First-principles data

Within r²SCAN+rVV10, the reaction Ta-O + HCl → Ta-Cl + H-O of one molecule with one Ta-O bond in a-Ta2O5 (at one 1.87 Å bond picked as typical, with the attacked Ta bonded to 6 O, and the leaving O to 2 Ta at an angle of 135° to the bond, before the molecule comes) (remark: a learned potential made the glass) is found to have a partial charge of the attacked tantalum from Bader analysis of 2.94 e and a leaving O Bader charge of -1.16 e. Within r²SCAN+rVV10, the reaction Ta-N + H2S → Ta-SH + H-N of one molecule with one Ta-N bond in a-Ta3N5 (at one 2.06 Å bond picked for a low transition state, with the attacked Ta bonded to 6 N, and the leaving N to 3 Ta at angles of 100° and 144° to the bond, before the molecule comes) (remark: a learned potential made the glass) is found to have a partial charge of the attacked tantalum from Bader analysis of 2.59 e and a leaving N Bader charge of -1.46 e.